First-principles data

We ran r2SCAN+rVV10 on a germanium dangling bond with three silicon neighbors near the interface between SiO2 and relaxed Si0.75Ge0.25(001) (0.5 Å into the Si0.75Ge0.25 from interface 2, total charge 0, reaction: Ge• + HCl → Ge-Cl + H) (remark: one path at one site in one model; the released atom ends up bonded, not free; not checked against measurements) and found that its energy of the initial state relative to the neutral dangling bond alone and HCl in the gas is -0.29 eV, its energy of the transition state relative to the neutral dangling bond alone and HCl in the gas is 0.53 eV and its energy of the final state relative to the neutral dangling bond alone and HCl in the gas is -0.18 eV.

When the dangling orbital on indium coordinated by two As and one O in the vicinity of the interface that HfO2 forms with the In-terminated (001) surface of InAs (0.3 Å into the InAs from interface 1, the upper cation-terminated (001) face of InAs against HfO2, total charge 0, reaction: In• + HCl → In-Cl + H) is calculated with RPBE (remark: one path at one site in one model; the released atom ends up bonded, not free; the start is hardly a minimum; not checked against measurements), the energy of the initial state relative to the neutral dangling bond alone and HCl in the gas is 1.76 eV.

When a Ge dangling bond (backed by two Si and one Ge) near the interface of SiO2 on relaxed Si0.5Ge0.5(001) (0.5 Å into the Si0.5Ge0.5 from interface 2, total charge 0, reaction: Ge• + HCl → Ge-Cl + H) is calculated with hybrid DFT (HSE06) (remark: one path at one site in one model; the released atom ends up bonded, not free; not checked against measurements), the energy of the initial state relative to the neutral dangling bond alone and HCl in the gas is 0.81 eV and the energy of the final state relative to the neutral dangling bond alone and HCl in the gas is 0.19 eV.